At the PET-OMat-S (machine-learned potential) level, In2Ga2SbAs3 (space group P3m1) shows a single-crystal elastic constant C44 of 21.94 GPa, a Poisson's ratio ν_H in the Hill approximation of 0.271, an empirically estimated Vickers hardness of 3.981 GPa, a polycrystalline longitudinal sound velocity of 4.002 km/s, a transverse elastic wave velocity in the polycrystal of 2.242 km/s and a Debye temperature from elastic wave velocities of 243.8 K. According to MACE-MPA-0 (machine-learned potential), CaCu4Zn2 (space group I4/mmm) has a single-crystal elastic constant C44 of 26.88 GPa, a Poisson's ratio ν_H in the Hill approximation of 0.312, a polycrystalline longitudinal sound velocity of 4.312 km/s, a transverse elastic wave velocity in the polycrystal of 2.252 km/s and a Debye temperature from elastic wave velocities of 302.4 K. According to PET-MAD-S 1.6 (machine-learned potential), SrAg2Al (space group R-3m) has a single-crystal elastic constant C44 of 17.76 GPa, a Poisson's ratio ν_H in the Hill approximation of 0.276, a polycrystalline longitudinal sound velocity of 3.736 km/s, a transverse elastic wave velocity in the polycrystal of 2.078 km/s and a Debye temperature from elastic wave velocities of 236.5 K. At the MACE-MPA-0 (machine-learned potential) level, SrCaLa2Cu (space group P4/mmm) shows a single-crystal elastic constant C44 of 11.33 GPa, a Poisson's ratio ν_H in the Hill approximation of 0.326, a polycrystalline longitudinal sound velocity of 3.186 km/s, a transverse elastic wave velocity in the polycrystal of 1.619 km/s and a Debye temperature from elastic wave velocities of 160.6 K. At the PET-OMat-S (machine-learned potential) level, LaCo2In2B (space group P4/mmm) shows a single-crystal elastic constant C44 of 69.41 GPa, a Poisson's ratio ν_H in the Hill approximation of 0.266, a polycrystalline longitudinal sound velocity of 4.718 km/s, a transverse elastic wave velocity in the polycrystal of 2.663 km/s and a Debye temperature from elastic wave velocities of 339.2 K. According to hybrid DFT (HSE06), MnRh2Al3 (space group P4/mmm) (remark: doubtful) has a single-crystal elastic constant C44 of 112.8 GPa, a Poisson's ratio ν_H in the Hill approximation of 0.227, a polycrystalline longitudinal sound velocity of 6.242 km/s, a transverse elastic wave velocity in the polycrystal of 3.708 km/s and a Debye temperature from elastic wave velocities of 511.4 K. According to PET-OMat-S+D3(BJ) (machine-learned potential), Mg2CdHg4Te7 (space group R3m) has a single-crystal elastic constant C44 of 10.49 GPa, a Poisson's ratio ν_H in the Hill approximation of 0.359, a polycrystalline longitudinal sound velocity of 2.930 km/s, a transverse elastic wave velocity in the polycrystal of 1.376 km/s and a Debye temperature from elastic wave velocities of 141.7 K. At the MACE-MPA-0 (machine-learned potential) level, Al2Tl2TeSe3 (space group P3m1) shows a single-crystal elastic constant C44 of 16.84 GPa, a Poisson's ratio ν_H in the Hill approximation of 0.294, a polycrystalline longitudinal sound velocity of 3.027 km/s, a transverse elastic wave velocity in the polycrystal of 1.635 km/s and a Debye temperature from elastic wave velocities of 183.6 K. According to rigid-ion Morse (force field), SrMg7O8 (space group P3m1) has a single-crystal elastic constant C44 of 29.02 GPa, a Poisson's ratio ν_H in the Hill approximation of 0.407, a polycrystalline longitudinal sound velocity of 6.546 km/s, a transverse elastic wave velocity in the polycrystal of 2.595 km/s and a Debye temperature from elastic wave velocities of 370.7 K. According to PET-OMat-S (machine-learned potential), Ta3Cr2 (space group R-3m) has a single-crystal elastic constant C44 of 75.83 GPa, a Poisson's ratio ν_H in the Hill approximation of 0.376, a polycrystalline longitudinal sound velocity of 4.476 km/s, a transverse elastic wave velocity in the polycrystal of 1.996 km/s and a Debye temperature from elastic wave velocities of 268.3 K. At the PET-OMAD-S (machine-learned potential) level, LiBiTe2 (space group R-3m) shows a single-crystal elastic constant C44 of 19.21 GPa, a Poisson's ratio ν_H in the Hill approximation of 0.263, a polycrystalline longitudinal sound velocity of 2.794 km/s, a transverse elastic wave velocity in the polycrystal of 1.584 km/s and a Debye temperature from elastic wave velocities of 171.8 K. According to PET-OMat-S (machine-learned potential), Cd2ZnS2Te (space group P3m1) has a single-crystal elastic constant C44 of 16.19 GPa, a Poisson's ratio ν_H in the Hill approximation of 0.336, a polycrystalline longitudinal sound velocity of 3.760 km/s, a transverse elastic wave velocity in the polycrystal of 1.867 km/s and a Debye temperature from elastic wave velocities of 207.2 K.